Computed values

Task: estimate the DFT (r2SCAN) result for the (10-11) surface of Pb4Zr3TiO12 (R3m).
Answer: specific surface energy 1.07 J/m2

Q: What does r2SCAN+U give for Au2FeCoO4 (P2/m, No. 10)?
A: The maximum local magnetic moment is 3.97 μ_B, the J_s is 0.00 T and the ferromagnetic stabilization energy relative to the lowest competing magnetic order is -12 meV per magnetic atom.

Q: What does DFT (r2SCAN) give for Ba(IO3)2·H2O (P-1, No. 2)?
A: The magnetic moment per atom is 0.00 Bohr magnetons per atom.

Task: estimate the HSEsol result for Ag2SiTe2Se (Cmc21, No. 36).
Answer: theoretical minimum direct band gap 1.48 eV, theoretical fundamental gap including spin–orbit effects 1.05 eV, volumetric mass density 5.83 g cm⁻³ and signed distance to the hull of all other phases (positive above) 53 meV/atom